First-principles data

[r²SCAN+rVV10] Ga2TeSe4 in I4/m, (101) surface, ending in Se over Ga: E_CBM − ESS (lowest unoccupied surface state) = 0.11 eV, mean tensile surface stress (τ11 + τ22)/2 = -0.2 N/m